Formula & Space group & Case & Functional & Remark & Result \\
\hline
one Sn atom on free-standing monolayer 1H-WS2 with two S vacancies, one in each face and as close as they can be & - & - & RPBE on r²SCAN+rVV10 geometries & the same calculation in r2SCAN+rVV10 missed its lab check & depth of the deepest binding site below the free-atom energy (positive if bound) 1.94 eV; energy at the penetration transition state, referenced to the free atom 3.00 eV; ΔE at the most stable site, relative to an adatom on the defect-free sheet -1.47 eV; relative energy of the pass-through transition state (zero: adatom on pristine sheet) 3.47 eV \\
free-standing HfO2 slab (parent phase: tetragonal P42/nmc, orientation: (001), cation layers: 6) & - & indexed with a = 3.6 Å, b = 3.6 Å, c = 5.2 Å, 2 × (O → 2 F) per 25 Å² surface cell on each side & r²SCAN+rVV10 & not checked against measurements; it may have no barrier to the lower form; only metastable & interlayer spacing between cation layers 1 and 2 (numbered from the surface, averaged over both faces) 2.763 Å; interlayer spacing between cation layers 2 and 3 (numbered from the surface, averaged over both faces) 2.529 Å; interlayer spacing between cation layers 3 and 4 (numbered from the surface, averaged over both faces) 2.535 Å \\
amorphous InGaZnO4 of low density (4.75 g/cm³) & - & Zn atom (with a share of the trapped electrons; neighbours O at 1.96, 1.98 and 2.12 Å; nearest metal In at 2.58 Å; 1.74 Å from the defect) at an O vacancy (charge 0; the missing O was bonded to 1 In, 1 Ga and 1 Zn; nearest metals In at 1.5 Å, Zn at 1.7 Å, Ga at 2.7 Å, Zn at 2.9 Å and Zn at 3.5 Å) & DFT-r2SCAN & a learned potential made the glass; includes a lasting rearrangement of the glass & Δns in the atomic sphere relative to the same atom without the defect 0.06 \\
otherwise bromine-covered silicon (001)-(2×1) surface & - & reaction PH3(g) → PH2* + H* (dissociative adsorption) at the two atoms of one dimer (bare Si and bare Si), cell cross-section 2.36 nm² parallel to the surface & HSE06-D3(BJ)//r²SCAN+rVV10 with a CCSD(T) cluster correction & r2SCAN+rVV10 missed its lab check on barriers & ΔE‡ (from the adsorbed state) 0.88 eV; relative energy of the transition state (zero = separated reactants) -0.58 eV; activation energy of the reverse reaction 1.91 eV \\
amorphous SiO2 surface at a coverage of 4.1 F atoms per nm² & - & surface Si atom (bonded to F and 2 O, and to O of the adsorbate; 1.2 Å below the adsorbate-free surface's top heavy atom) beside reacted butanal (inserted into a surface Si-O bond), coverage = 0.69/nm2 & r²SCAN+rVV10 & one small patch, and a learned potential made the glass; the surface is metastable, as it has a lower form; other products may be lower & Si-F bond distance 1.57 Å; min. Si-O bond distance 1.60 Å; maximum bond distance r_max(Si–O) 1.61 Å; bond length between surface Si and adsorbate O 1.60 Å \\
NHNH* → NHN* + H* on Ru(10-11) & - & - & RPBE//rev-vdW-DF2 & not checked against measurements & energy of reaction with all species adsorbed separately -0.09 eV \\
AlHf & #63 & vacancy-mediated Hf self-diffusion jump, migration path of 3.25 Å, initial-to-final site vector (1, 0, 0) in crystal coordinates & RPBE + a wind-force scattering model & the same calculation in r2SCAN missed its lab check; its sign is often wrong in transition metals & electron-wind coefficient K = Z*_wind ρ for current along the jump (negative for a push along the electron flow) 78 micro-ohm cm \\
amorphous In-Ga oxide (In:Ga = 1:1) & - & O atom (bonded to 3 In at 2.04 to 2.10 Å), defect-free, quenched sample 1 & HSE06 on r²SCAN geometries & such values missed their lab check; a learned potential made the glass & C_Q(¹⁷O) 5.47 MHz \\
monoclinic O2Zr & - & O-site C neighboring the O vacancy, most stable configuration on the diffusion path & DFT-HSE06 & not checked against measurements & relaxation volume of the defect with charge 0 4.1 Å³ \\
SiCl4 adsorbed on bare α-Al2O3(1-102) & - & coverage 0.82 per nm², intact & RPBE-D3//r²SCAN+rVV10 & not checked against measurements; a bond of the surface opens & energy of adsorption, negative when adsorption is favorable -1.68 eV \\
bare Mo(110) & - & surface Mo atom (bonded to 10 Mo, and to Cl of the adsorbate; level with the adsorbate-free surface's top heavy atom; one of 4 alike) beside reacted SiCl2 (split into Si (on Mo) and 2 × Cl (on Mo)), coverage 0.89 per nm² & r²SCAN on r²SCAN+rVV10 geometries & other products may be lower & Bader charge on Mo in the ground state 0.14 e; Bader atomic charge q(Mo) in the core-hole final state, hole charge counted -0.29 e; difference between the highest and lowest initial-state Mo 3d5/2 shifts of like atoms 0.08 eV \\
fragmentation of gaseous NHF⁺ to NF⁺ and a neutral H atom & - & - & ωB97M-V//ωB97X-D3(BJ) & not checked against measurements; a ground state's spin is unsure & ΔE_diss(0 K) 3.74 eV \\
single Fe adatom supported on a MoS2 monolayer sheet & - & - & DFT-PBEsol & the same calculation in r2SCAN+rVV10 missed its lab check on barriers & hopping diffusion barrier E_hop along the lowest-barrier direction 0.860 eV \\
Mo(110) (clean) vs. a-SiO2 (4.1 OH nm⁻²) & - & initial uptake of MoO2Cl2 after the inhibitor benzotriazole (100 Pa; a full layer wherever it stays), precursor pressure of 10 Pa & transition-state theory on r²SCAN+rVV10 (no better than guessing on published processes) & this method missed its lab check on sticking probabilities; first steps on ideal surfaces, not a film's selectivity; one patch of a glass that a learned potential made; the slab has a lower form; this approach missed its lab check on selectivity; uptake on Mo(110) may be too high; uptake on SiO2 may be too low & base-10 logarithm of the uptake rate on Mo(110) relative to SiO2 at 250 °C 6.4; base-10 logarithm of the uptake rate on Mo(110) relative to SiO2 at 400 °C 5.9 \\
(100) face of bare copper & - & ordered monolayer of the carboxylic acid C5H10O2 (R-COOH → RCOO* + ½ H2, R = butyl), 4.51 × 10¹⁴ molecules/cm², 2 per cell & r²SCAN+rVV10 on rev-vdW-DF2 geometries & this kind of calculation missed its lab check; such changes were mostly too negative & Φ_coated − Φ_uncoated -1.04 eV \\